First-principles data

formula, space group, system, functional, remark, result
AuIn₂, Fm3̄m, "Y(In), 1 out of 16", DFT (LDA), -, DOS within ~0.4 eV of EF 0.372 states/eV per atom
Y3PdAuAgIn3, P3, "neutral Y vacancy, 27-atom cell", DFT (r2SCAN), doubtful, DOS within ~0.4 eV of EF 0.488 states/eV per atom
Zr₄AlAs, P4/mcc, "neutral Va(As), calculated in a cell of 24 atoms", AM05, -, DOS within ~0.4 eV of EF 0.876 states/eV per atom
Mg₅Y₆Bi, Immm, -, HSE03, -, DOS within ~0.4 eV of EF 0.678 states/eV per atom
FeAl₆, Cmcm, "Sb(Fe), 1 out of 4", r2SCAN-L, -, DOS within ~0.4 eV of EF 0.417 states/eV per atom
Ti₂PtPdIn₂, P6̄m2, "Zn(In) (next to 3 Pd, 2 Pt and 6 Ti), 1 out of 12", N12, -, DOS within ~0.4 eV of EF 0.779 states/eV per atom
ordered Ta₀.₅Nb₀.₅W, P4/mmm, "Ti(Nb), 1 out of 8", DFT (r2SCAN), -, DOS within ~0.4 eV of EF 0.799 states/eV per atom
Fe₂PtNi₅, R3m, "Ru(Fe) (next to 6 Fe and 6 Ni), 25% Ru doping", r2SCAN+rVV10, -, DOS within ~0.4 eV of EF 1.040 states/eV per atom; spin polarization near EF -59.55 %; total spin moment per cell 16.67 μB; max. atomic spin moment ms 3.045 μB
La₃Pt₂In₃, P6̄2m, "neutral Va(La), calculated in a cell of 24 atoms", rMS-RPBEl, -, DOS within ~0.4 eV of EF 0.688 states/eV per atom
Mg₂Pd₈Zn, P4/mmm, "Au(Mg), 12.5% Au doping", hybrid DFT (HSE06), -, DOS within ~0.4 eV of EF 0.539 states/eV per atom
VFeF6, R-3, -, DFT (PBEsol), -, DOS within ~0.4 eV of EF 0.534 states/eV per atom; spin polarization near EF -100 %; max. atomic spin moment ms 3.762 μB
Pd₅Au₂Cu, Pbam, -, r2SCAN+SOC, -, DOS within ~0.4 eV of EF 0.993 states/eV per atom